Computed values

- clean Si(001)-2x1, reaction SbH3(g) → SbH2* + H* (dissociative adsorption) at the two atoms of one dimer (bare Si and bare Si), 2.36 nm² slab cell: transition-state theory on r²SCAN+rVV10 (remark: this method missed its lab check on barriers; a lower path may exist) common logarithm of the barrier-crossing frequency per free site, in s⁻¹, from the gas at 1 Torr and 800 °C 4.3, common logarithm of the barrier-crossing frequency per free site, in s⁻¹, from the gas at 1 Torr and 1000 °C 4.1, log₁₀ of the first-order rate constant for reaction from the adsorbed state, in s⁻¹, at 400 °C 9.1, log₁₀ of the first-order rate constant for reaction from the adsorbed state, in s⁻¹, at 600 °C 9.9, log₁₀ of the first-order rate constant for reaction from the adsorbed state, in s⁻¹, at 800 °C 10.4, log₁₀ of the first-order rate constant for reaction from the adsorbed state, in s⁻¹, at 1000 °C 10.8
- α-cristobalite SiO2(101) with 4.9 single silanols per nm², reaction O-AlCl2* + H → O-AlCl* + HCl (ligand's removal by a hydrogen atom; following O-H* + AlCl3 → O-AlCl2* + HCl; the grafted Al is bonded to one O and one OH of the surface), 1.63 nm² cell: transition-state theory on ωB97M-V//r²SCAN+rVV10 (remark: not checked against measurements) common logarithm of the barrier-crossing frequency per free site, in s⁻¹, from the gas at 1 Torr and 100 °C -12.5, common logarithm of the barrier-crossing frequency per free site, in s⁻¹, from the gas at 1 Torr and 200 °C -8.7, common logarithm of the barrier-crossing frequency per free site, in s⁻¹, from the gas at 1 Torr and 300 °C -6.3, common logarithm of the barrier-crossing frequency per free site, in s⁻¹, from the gas at 1 Torr and 400 °C -4.6
- clean Si(001)-2x1, reaction AsH3(g) → AsH2* + H* (dissociative adsorption) at neighbouring atoms of two dimers in one row (bare Ge and bare Ge), 2.36 nm² slab cell: transition-state theory on r²SCAN+rVV10 (remark: this method missed its lab check on barriers; a state with two lone dangling bonds may have a lower, spin-polarized form) common logarithm of the barrier-crossing frequency per free site, in s⁻¹, from the gas at 1 Torr and 600 °C 4.6, common logarithm of the barrier-crossing frequency per free site, in s⁻¹, from the gas at 1 Torr and 800 °C 4.2, common logarithm of the barrier-crossing frequency per free site, in s⁻¹, from the gas at 1 Torr and 1000 °C 4.0, log₁₀ of the first-order rate constant for reaction from the adsorbed state, in s⁻¹, at 400 °C 9.7, log₁₀ of the first-order rate constant for reaction from the adsorbed state, in s⁻¹, at 600 °C 10.3, log₁₀ of the first-order rate constant for reaction from the adsorbed state, in s⁻¹, at 800 °C 10.7
- hydrogen-passivated Ge(100)-2×1 surface with one hydrogen atom on each dimer atom, etch step (*Ge)2(*GeH)GeH + HCl(g) → (*Ge)(*GeH)GeHCl + *GeH (HCl breaking the Ge-Ge back bond), periodic slab with a lateral area of 1.28 nm²: transition-state theory on RPBE//r²SCAN+rVV10 (remark: r2SCAN+rVV10 missed its lab check on barriers; a lower path may exist) log10 of the elementary-step rate per free surface site in s⁻¹ from the gas at p = 1 Torr and T = 25 °C -26.0, log10 of the elementary-step rate per free surface site in s⁻¹ from the gas at p = 1 Torr and T = 250 °C -13.5, log10 of the elementary-step rate per free surface site in s⁻¹ from the gas at p = 1 Torr and T = 600 °C -6.7